Calculated properties

PBE0-D3(BJ)/SMD//B3LYP-D4 with 12 explicit outer waters gives the aqueous half-reaction [VOCl2(OH)(H2O)2] + e⁻ ⇌ [VOCl2(OH)(H2O)]⁻ + H2O (remark: the method's mean absolute error on like measurements is 0.19 V; a species may have a lower form) a standard reduction potential vs SHE of 1.17 V. ωB97M-V with measured sublimation enthalpies gives the reaction IrCl(CO)3(g) + 1/4 [AlH(CH3)2]2(g) → Ir(s) + 1/2 Al(CH3)Cl2(g) + 3 CO(g) + 1/2 CH4(g) (remark: this method missed its lab check) a reaction enthalpy at 298 K of -0.22 eV. r2SCAN+rVV10 gives the ligand transfer F* + NbCl5 → Cl* + NbFCl4, which hands Cl to a top Si atom (originally bonded to 3 O and 1 F) on α-cristobalite SiO2(101) with 4.9 F per nm² (1.63 nm² cell) a length of the new Cl-Si bond in the product of 2.01 Å. RPBE gives a single Cu adatom at a B step (with a triangular microfacet), with Bi in every second site of its edge, of Cu(111) (remark: the same calculation in r2SCAN+rVV10 missed its lab check on metal adatoms; the adatom is metastable, as it's lower once it enters or rearranges the surface; the adatom is partly embedded, or the surface buckles under it; the added element's arrangement is assumed) an adsorption energy at the step's foot, from the free atom (negative if bound) of -2.677 eV. PBE0-D3(BJ) predicts that the gas-phase reaction Al(N(CH3)2)F2 → AlHF2 + CH3NCH2 (remark: the same calculation in ωB97M-V missed its lab check on main-group barriers; the saddle lies below the separated products) has an activation enthalpy at 298 K (one step) of 157.2 kJ/mol and an activation entropy at 298 K and 1 bar (one step) of 2 J/(mol K). HISS predicts that defect complex V_O + 2 H near the heterointerface of an amorphous SiO$_{2}$ film on amorphous InGaZnO$_{4}$ (6.4 Å into the amorphous InGaZnO4 from interface 1) (remark: one site in one model; a nearby site is lower; a lower state of another sort isn't counted; a lower structure may be missing; the passivant doesn't stay bonded at the defect; includes a wider rearrangement of the stack; an unsure charge correction; its depth differs with its charge; not checked against measurements) has a passivation reaction energy (negative if exothermic) exchanging atoms with H2 molecules (Fermi level at mid-gap of amorphous InGaZnO4) of -4.41 eV. r2SCAN on r2SCAN+rVV10 geometries gives a free-standing Hf$_{0.5}$Zr$_{0.5}$O$_{2}$ slab (parent phase: polar orthorhombic Pca21, orientation: (110), cation layers: 8) (polar axis c, Hf and Zr in alternate planes, with 3 HF taken up on each face per 37 Å² cell) (remark: not checked against measurements) a surface energy (mean of both faces, relative to the crystal and free HF at 0 K) of -1.07 J/m2, an energy relative to the bulk monoclinic (P21/c) phase and free HF at 0 K of -252.2 meV per cation, an energy of the crystal that it was cut from relative to the bulk monoclinic (P21/c) phase of 55.3 meV per cation and an energy change from the bare film (per HF taken up, negative if favorable) of -2.139 eV. r2SCAN+rVV10 gives the reaction PH3(g) → PH2* + H* (dissociative adsorption) at the two atoms of one dimer (bare Si and bare Si) on otherwise Br-saturated Si(001)(2×1) (2.36 nm² cell) (remark: not checked against measurements) an adsorption energy before reaction (negative if bound) of -1.47 eV and a reaction energy (from the separated reactants to the product) of -2.49 eV.